First-principles data

r2SCAN-L predicts that ZrPt4HgAu3 [Fmm2] (remark: doubtful: it includes the strain energy of another functional's geometry) has a mixing energy relative to ZrPt4Au4 and ZrPt4Hg4 in the I4/mmm structure of -5.957 meV atom⁻¹.